Computed values

formula & symmetry & system & method & remark & result \\
\hline
Hf₂ZrNi₄Sb₄ & I4̄2m & neutral antimony self-interstitial (Sbᵢ), pure-element reservoirs, 33-atom supercell & r²SCAN+rVV10 & doubtful: it includes the strain energy of another functional's geometry & formation energy E_f 2.00 eV \\
La₄InGe & P2₁/m & - & vdW-DF2 & - & density of states within about 0.4 eV of the Fermi energy 1.232 states/eV per atom \\
MnCuGa & P6₃/mmc & - & DFT (PBEsol) & - & formation energy -0.07 eV per atom \\
Ba2Ag6In & P-3m1 & - & MACE-MPA-0 (machine-learned potential) & - & shear modulus (VRH average) 12.52 GPa; E_Hill 33.79 GPa; elastic stiffness constant C11 48.36 GPa; elastic stiffness constant C12 28.08 GPa; elastic stiffness constant C13 31.88 GPa; elastic stiffness constant C33 58.29 GPa \\